DFT results

[HISS] V_O–H complex near the a-SiO₂/a-InGaZnO₄ interface, model 2, in the amorphous SiO₂, 0.5 Å away from interface 2 (remark: one site in one model; shallow levels aren't counted; the passivant doesn't stay bonded at the defect; its depth differs with its charge): stable charge with the Fermi level at the VBM of amorphous InGaZnO4 = 3 e, stable charge with the Fermi level at the CBM of amorphous InGaZnO4 = 1 e